Computed values

| crystal | case | theory | remark | static relative permittivity εr normal to c at constant strain | ε∥(0) for E ∥ c at fixed strain |
|---|---|---|---|---|---|
| Sr-doped wurtzite Zn₀.₆₇Mg₀.₃₃O with Sr on 16.7% of cation sites | zero external stress, random alloy modelled by one Zn₂₄Mg₁₆Sr₈O₄₈ SQS | r2SCAN+rVV10 | not checked against measurements | 8.12 | 8.92 |